Calculated properties

Task: estimate the DFT-r2SCAN result for Sm₂MoMn₃Ge₄ [C222].
Answer: density 7.58 g/cm³, energy above competing phases 25 meV/atom and states at Fermi level 0.51 per eV per atom

Q: What does r2SCAN+rVV10 give for CuGaGe₂P₄ [I4̄] (nonmagnetic calculation)?
A: The density is 4.35 g/cm³ and the cohesive energy is 3.93 eV/atom.

Q: What does r2SCAN+rVV10 give for LiFeSeS [Pna2₁]?
A: The density is 3.41 g/cm³, the energy above competing phases is 3 meV/atom and the cohesive energy is 3.93 eV/atom.

Q: What does DFT-r2SCAN give for MgTa2Mn [P4/mmm] (no spin)?
A: The density is 10.83 g/cm³, the cohesive energy is 5.10 eV/atom and the states at Fermi level is 0.774 per eV per atom.